Calculated properties

When an SnS-type monolayer of SnSe (at -1% biaxial strain, in a form that is relaxed from a start with the two planes slid opposite ways, and the metals close together between the chalcogens, on the polar form's lattice) is calculated with DFT (PBEsol) (remark: not checked against measurements; it has no polar well), the energy relative to the polar form is 321.98 meV per 4-atom cell. When a SnS-type SiGeSeTe monolayer with Si and Se on top and Ge and Te on the bottom (polar displacement along the cell diagonal, own relaxed lattice) is calculated with DFT-LDA (remark: not checked against measurements; the gap closes away from the polar form, so it's sensitive to the k-mesh; the gap closes, so it's sensitive to the k-mesh), the energy relative to the polar form is 18.71 meV per 4-atom cell. When a SnS-type PbSnSeTe monolayer with Sn and Se on top and Pb and Te on the bottom (in a form that is relaxed from a start with the two planes slid opposite ways, and the metals close together between the chalcogens, on the polar form's lattice) is calculated with DFT-LDA (remark: not checked against measurements), the energy relative to the polar form is 269.80 meV per 4-atom cell. When single layer Sn2SSe of SnS type (upper: Sn and S, lower: Sn and Se) (in a form that is relaxed from a start with the two planes slid opposite ways, and the metals close together between the chalcogens, on the polar form's lattice) is calculated with r2SCAN+rVV10 (remark: not checked against measurements), the energy relative to the polar form is 258.72 meV per 4-atom cell. When an SnS-type monolayer of Si2STe (Si and S above, Si and Te below) (in a form with no polar shift, on the polar form's lattice) is calculated with DFT (r2SCAN) (remark: not checked against measurements; the gap closes away from the polar form, so it's sensitive to the k-mesh), the energy relative to the polar form is 1025.09 meV per 4-atom cell. When an SnS-type monolayer of PbSnTe2 (Sn and Te above, Pb and Te below) (zero polar displacement, variable-cell relaxed) is calculated with r2SCAN+rVV10 (remark: not checked against measurements), the energy relative to the polar form is 4.43 meV per 4-atom cell. When single layer Si2SeTe of SnS type (upper: Si and Se, lower: Si and Te) (with no polar displacement, on the polar form's lattice) is calculated with r2SCAN+rVV10 (remark: not checked against measurements; the gap closes away from the polar form, so it's sensitive to the k-mesh), the energy relative to the polar form is 406.57 meV per 4-atom cell. We ran DFT-LDA on single layer Sn2STe of SnS type (upper: Sn and S, lower: Sn and Te) (zero polar displacement, variable-cell relaxed) (remark: not checked against measurements; the gap closes away from the polar form, so it's sensitive to the k-mesh) and found that its energy relative to the polar form is 58.05 meV per 4-atom cell. When monolayer SiTe in the SnS structure (displacement rotated to the zigzag direction, cell fixed to the polar phase) is calculated with r2SCAN+rVV10 (remark: not checked against measurements; the gap closes away from the polar form, so it's sensitive to the k-mesh; the gap closes, so it's sensitive to the k-mesh), the energy relative to the polar form is 105.81 meV per 4-atom cell. We ran DFT (PBEsol) on a SnS-type SnGeSSe monolayer with Ge and S on top and Sn and Se on the bottom (polar displacement along the cell diagonal, own relaxed lattice) (remark: not checked against measurements) and found that its energy relative to the polar form is 30.42 meV per 4-atom cell. When monolayer SiSe in the SnS structure (displacement rotated to the zigzag direction, cell fixed to the polar phase) is calculated with DFT (PBEsol) (remark: not checked against measurements; the gap closes away from the polar form, so it's sensitive to the k-mesh; the gap closes, so it's sensitive to the k-mesh), the energy relative to the polar form is 47.16 meV per 4-atom cell. When single layer Pb2SSe of SnS type (upper: Pb and S, lower: Pb and Se) (zero polar displacement, variable-cell relaxed) is calculated with DFT (PBEsol) (remark: not checked against measurements; it has no polar well), the energy relative to the polar form is 0.00 meV per 4-atom cell. We ran DFT-LDA on an SnS-type monolayer of GeS (at +4% strain along the zigzag axis with the other axis held, in a form that is relaxed from a start with the two planes slid opposite ways, and the metals close together between the chalcogens, on the polar form's lattice) (remark: not checked against measurements; the gap closes, so it's sensitive to the k-mesh) and found that its energy relative to the polar form is 202.44 meV per 4-atom cell.